Simulation summary

HSE gives the (100) surface of HfRhPtIn (I-4m2) (4.2 Å film) a density of states within about 0.2 eV of the Fermi level of 0.308 states/eV per atom.
r²SCAN+SOC predicts that Ti5Ru4Cu (P4/m) has a density of states within about 0.2 eV of the Fermi level of 0.655 states/eV per atom.